DFT results

At the rev-vdW-DF2 level, a two-layer WSSe stack with atomic planes Se, W, S, S, W, Se from bottom to top, under interlayer sliding from AbA BcB into AbA CaC stacking (under 2 GPa of vertical compressive stress, atomic planes lettered upward, capitals mark anions) (remark: the same calculation in r2SCAN+rVV10 missed its lab check; sensitive to the choice of valence shells) shows a domain wall width w_shear (FK model) of 3.07 nm.